{"compound": "monoclinic CoIrGeSi", "space_group": "P2_1", "system": "(100) surface, 18.4 Å film", "method": "DFT-LDA", "near-Fermi-level density of states (DOS, window half-width ≈ 0.2 eV) [states/eV per atom]": 0.583}
{"compound": "rhombohedral CoF3", "space_group": "R-3c", "system": "(10-10) surface, 5.9 Å film", "method": "PBE+U", "remark": "not the ground state; doubtful: it includes the strain energy of another functional's geometry", "surface energy per unit area [J/m2]": 0.2}